Task: estimate the r2SCAN+rVV10 result for IrBrCl2 (C2/m, monoclinic).
Answer: volume per atom 23.4 Å^3/atom

Task: estimate the HSE06 result for the thallium copper oxide TlCuO (Cmcm, orthorhombic).
Answer: theoretical band-gap energy 1.21 eV

Task: estimate the PBEsol result for KNaMgGeO4 (I-4).
Answer: volume per atom 14.0 Å^3/atom

Task: estimate the r2SCAN result for La2Ge2NH (Amm2, orthorhombic).
Answer: heat of formation -0.91 eV/atom